| crystal | case | functional | remark | ionisation energy on the higher-vacuum-level side [eV] | IE (lower-E_vac face) [eV] | E_vac − E_CBM at the surface with the higher vacuum level [eV] | electron affinity χ at the face with the lower vacuum level [eV] | calculated bandgap (counting any surface states) [eV] |
|---|---|---|---|---|---|---|---|---|
| m-ZrO2 (001) slab in vacuum (P21/c, 6 cation layers) | 2×1 cell, bare, doped with 2 N for O and 1 O vacancy per 54 Å² cell, dopants in the middle layers | r2SCAN+rVV10 | not checked against measurements; the doped film is only metastable; the k-mesh can miss a band edge | 7.73 | 7.58 | 4.27 | 4.12 | 3.47 |